| Formula | Symmetry | Case | Theory | Resistivity at 300 K [μΩ cm] | expt. |
|---|---|---|---|---|---|
| rhombohedral BaPdNiAl | R3m, No. 160 | - | GGA-PBEsol | 24 | - |
| cubic NaCu2 | Fd-3m, No. 227 | - | GGA-PBEsol | 5 | - |
| Ru2CuAl3 | Cmmm | - | r2SCAN meta-GGA | 14 | - |
| tetragonal PtAu2Zn | P4mm, No. 99 | - | GGA-PBEsol | 5 | - |
| hexagonal CaNiCuSi | P6_3mc, No. 186 | - | GGA-PBEsol | 9 | - |
| orthorhombic CuRh2Al4 | Cmmm, No. 65 | - | r2SCAN meta-GGA | 35 | - |
| orthorhombic V3B4 | Immm, No. 71 | - | r2SCAN meta-GGA | 10 | - |
| cubic Mo | Im-3m, No. 229 | +0.5% strain applied along the [110] axis | GGA-PBEsol | 5 | unstrained Mo (Im-3m): resistivity = 5.3 μΩ cm (295 K, bulk pure metal) |
| trigonal Rh2In2Sn | P-3m1, No. 164 | - | r2SCAN meta-GGA | 11 | - |
| cubic Ta | Im-3m, No. 229 | -1% equibiaxial strain in (111) | GGA-PBEsol | 12 | unstrained Ta (body-centered cubic, Im-3m): resistivity = 13.5 μΩ cm (293 K) |
| orthorhombic Ti4W3Al | Pmmm, No. 47 | - | GGA-PBEsol | 36 | - |
| orthorhombic Mg2RuIn | Imm2, No. 44 | - | r2SCAN meta-GGA | 33 | - |
| tetragonal Ca2YMg3 | P4/mmm, No. 123 | - | GGA-PBEsol | 31 | - |
| tetragonal RhRu2Al3 | P4/mmm, No. 123 | - | GGA-PBEsol | 9 | - |
| Ga2NAs | R3m | at 6 GPa | GGA-PBEsol | 46 | - |
| V3TaRu2 | P4/mmm | - | r2SCAN meta-GGA | 64 | - |